[r²SCAN] Ba₂Cu₂In in No. 15: electrons per atom (filled shells, Ba 5p) = 6.0, band centre from the Fermi level (filled shells, Ba 5p) = -13.99 eV, electrons per atom (filled shells, Cu 3d) = 9.8, band centre from the Fermi level (filled shells, Cu 3d) = -2.77 eV, electrons per atom (filled shells, In 5s) = 1.6, band centre from the Fermi level (filled shells, In 5s) = -5.21 eV
[r2SCAN+rVV10] C₁₄H₁₁Cl₃N₄O₂ in No. 2: electrons per atom (filled shells, C 2p) = 2.6, band centre from the valence band top (filled shells, C 2p) = -5.52 eV, electrons per atom (filled shells, H 1s) = 0.7, band centre from the valence band top (filled shells, H 1s) = -5.55 eV, electrons per atom (filled shells, O 2p) = 4.7, band centre from the valence band top (filled shells, O 2p) = -3.27 eV
[r²SCAN] RhSn₂Zr₆ in No. 189: electrons per atom (filled shells, Sn 5p) = 3.0, band centre from the Fermi level (filled shells, Sn 5p) = -2.68 eV
[r2SCAN+rVV10] C₂₀H₂₈N₈Na₂NiO₆ in No. 2: electrons per atom (filled shells, Ni 3d) = 8.2, band centre from the valence band top (filled shells, Ni 3d) = -1.57 eV, electrons per atom (filled shells, C 2p) = 2.6, band centre from the valence band top (filled shells, C 2p) = -5.67 eV, electrons per atom (filled shells, O 2p) = 4.7, band centre from the valence band top (filled shells, O 2p) = -4.33 eV
[r2SCAN+rVV10] LaPSb₂ in No. 6: electrons per atom (filled shells, P 3p) = 3.8, band centre from the Fermi level (filled shells, P 3p) = -2.38 eV
[r²SCAN] Si₃Ti₃V₂ in No. 193: electrons per atom (filled shells, Ti 3d) = 3.0, band centre from the Fermi level (filled shells, Ti 3d) = -1.80 eV, electrons per atom (filled shells, V 3d) = 4.1, band centre from the Fermi level (filled shells, V 3d) = -1.95 eV, electrons per atom (filled shells, Si 3p) = 3.1, band centre from the Fermi level (filled shells, Si 3p) = -3.43 eV
[r²SCAN] Zr5Ga2Sb in I4/mcm: electrons per atom (filled shells, Zr 4d) = 3.1, band centre from the Fermi level (filled shells, Zr 4d) = -1.38 eV, electrons per atom (filled shells, Ga 4s) = 1.1, band centre from the Fermi level (filled shells, Ga 4s) = -6.40 eV, electrons per atom (filled shells, Ga 4p) = 2.4, band centre from the Fermi level (filled shells, Ga 4p) = -1.98 eV
[r²SCAN] Al₂MgO₄ in No. 156: electrons per atom (filled shells, Al 3p) = 0.7, band centre from the valence band top (filled shells, Al 3p) = -3.68 eV, electrons per atom (filled shells, O 2p) = 5.3, band centre from the valence band top (filled shells, O 2p) = -2.49 eV